Compound	Space group	Case	Functional	Remark	Calculated Eg [eV]
PbGeSSe	No. 26	-1.5% biaxial strain in the (010) plane, other dimensions held	GW (G0W0 from PBE)	-	0.82
NaBaHfBiO6	P4/nmm	-	HSEsol	-	3.02
ordered Hf₀.₇₅Zr₀.₂₅Se₂	No. 111	-	AM05	-	0.35
ordered Ta₀.₅Nb₀.₅MoP₂	No. 44	+1.6% biaxial strain in the (100) plane, other dimensions held	DFT-PBE	-	0.00
Zr3Ge3N8	C2	-	HSE06@PBE	-	2.89
Ru₂AlNi	No. 10	at 5 GPa	DFT-r2SCAN	-	0.00
In₄SrP₂	No. 166	on the lattice of Li4SrP2	DFT-PBEsol	-	0.00
NiAs-type VP	P63/mmc	-	RPBE	doubtful: a missing or small moment may come from starting with too little spin, or none	0.00
SnMoSe₄	No. 51	at 2 GPa	optB86b-vdW	-	0.00
Zn₄SiS₆	No. 9	-	HSE06@PBE	-	2.73
InGa2N3	P63mc	-1.5% biaxial strain in the (0001) plane	HSE06@PBE	-	1.49
WSeTe	P3m1	-	HSE06@PBE	-	0.74
ordered Mg₀.₅Cd₀.₅SnS₂	No. 65	at 2 GPa	PW91	-	0.00
HfSSe	-	nanosheet	DFT-PBE	-	0.84
NbZr₂TiO₈	No. 82	-	DFT-PBEsol	-	0.00
NbWSe₄	No. 187	-	SCAN	-	0.00
ordered InSe₀.₇₅S₀.₂₅	No. 156	-	GW (G0W0 from PBE)	-	0.96
antifluorite Li2Se	Fm-3m	-	HSE06@PBE	-	3.78
TaW2N3	P-62c	+2.4% biaxial strain in the (0001) plane	DFT-r2SCAN	-	0.00
ordered Ta₀.₂₅Nb₀.₇₅As₀.₅P₀.₅	No. 8	-1.6% uniaxial strain along [010]	DFT-HSE06	-	0.00
NaMgAs	P4/nmm	at 2 GPa	DFT-PBE	-	1.08
TiHf	Pmm2	-	DFT-PBE	-	0.00
WSTe	R3m	at 4 GPa	GW (G0W0 from PBEsol)	-	0.62
BaHfH₆	No. 12	-	DFT (LDA)	-	0.00